Benchmark for B2 UAs

Bulk modulus. Calculations give 112.2 GPa with PBEsol, 102.1 GPa with r2SCAN, 103.4 GPa with MACE-MPA-0 (machine-learned potential), 92.59 GPa with rVV10, 100.9 GPa with SevenNet-l3i5 (machine-learned potential) and 117.5 GPa with LDA. Measurements give 121.6 GPa (8-coordinate, high-pressure phase).